{"compound": "YPt₂Ag", "space_group": "I4/mmm", "method": "HSE06", "remark": "doubtful: it includes the strain energy of another functional's geometry", "formation energy per atom [eV/atom]": -0.89}
{"compound": "Ba₂ZnTe₂F₂", "space_group": "P4̄m2", "method": "HSE06", "formation energy per atom [eV/atom]": -2.48}
{"compound": "CoPd7", "space_group": "Fm-3m", "method": "HSE06", "formation energy per atom [eV/atom]": -0.21}
{"compound": "Mg₃Lu", "space_group": "Fm3̄m", "method": "SevenNet-0 (machine-learned potential)", "formation energy per atom [eV/atom]": -0.03}
{"compound": "AlB₄N₅", "space_group": "I4̄m2", "method": "PET-MAD-S 1.6 (machine-learned potential)", "formation energy per atom [eV/atom]": -1.22}
{"compound": "CdTa₃B₈", "space_group": "P6/mmm", "method": "r2SCAN", "formation energy per atom [eV/atom]": -0.42}
{"compound": "Al5Bi2As2Sb", "space_group": "R3m", "method": "PBEsol", "formation energy per atom [eV/atom]": -0.10}
{"compound": "Pt₂Si₂S₃O₃", "space_group": "Cm", "method": "LDA", "remark": "doubtful: it includes the strain energy of another functional's geometry", "formation energy per atom [eV/atom]": -1.24}